DFT results

Au4GaSnSb2 (space group I4/mmm); GGA-PBEsol; bulk modulus: 90 GPa
CaTlBr₃, substitutional In impurity at the Ca site in a sheet, on 1 of 6 sublattice sites; HSE; substitution energy: 4.6 eV